DFT results

When Na2LuScSeS3 [Pm] is calculated with AM05 (remark: doubtful), the CBM effective mass is 0.62 m_e.
When NaMg2InSeS3 [Cm] is calculated with r2SCAN meta-GGA, the CBM effective mass is 0.29 m_e.